DFT results

r2SCAN run on LiLuNiGe (space group F-43m), neutral Li vacancy, 32-atom cell, from the pure elements (remark: doubtful) finished: defect formation energy = 0.00 eV
PBEsol+DMFT run on tetragonal YCu₂O₄ (space group I4₁/a) finished: largest lasting moment of a d shell in the paramagnet = 0.324 μB, largest instantaneous moment of a d shell = 0.863 μB, mass enhancement of the quasiparticles = 2.095
r2SCAN run on CdHgSe2 (space group Cm), (010) surface, 10.8 Å film finished: surface energy = 0.28 J/m²
r2SCAN run on rhombohedral VFe₄AlSi₂ (space group R3̄m) finished: lattice constant a = 3.922 Å, lattice constant c = 19.25 Å
r2SCAN+D3(BJ) run on triclinic Na₃LiH₁₂Si₈O₂₄ (space group P1) (remark: doubtful) finished: hole mass (harmonic mean over directions) = 9.179 m_e
r2SCAN run on tetragonal SrMg₄Ag₂(001) surface (space group P4₂/mnm), 9.1 Å thick layer finished: work function = 3.37 eV
PBEsol+DMFT run on trigonal HfMo₂S₆ (space group P3̄1m) finished: largest lasting moment of a d shell in the paramagnet = 0.275 μB, largest instantaneous moment of a d shell = 1.824 μB, mass enhancement of the quasiparticles = 1.174
PET-OMAD-S (machine-learned potential) run on tetragonal Ru₄RhAl₅(101) surface (space group P4/mmm), 8.7 Å thick layer finished: surface energy = 2.63 J/m²
vdW-DF-cx run on trigonal Mg₂HgZn₃Te₆ (space group P3m1), neutral zinc-on-magnesium antisite defect (site 2 of 2), vs. pure elements, 36 atoms/cell (remark: doubtful: it includes the strain energy of another functional's geometry) finished: defect formation energy = 1.19 eV
LDA run on URuSn (space group P-62m) finished: computed band gap = 0.00 eV [experiment: band gap = 0 eV (ZrNiAl type, a metal, no gap)]
r2SCAN run on NiCu₃, thin (001)-oriented layer, thickness ≈ 13 Å, indexed as {10-10} in the underlying hexagonal cell finished: density of states within about 0.2 eV of the Fermi level = 0.413 states/eV per atom
HSE06 run on rhombohedral PbPtF₆ (space group R3̄m) finished: volume = 14.0 Å³ per atom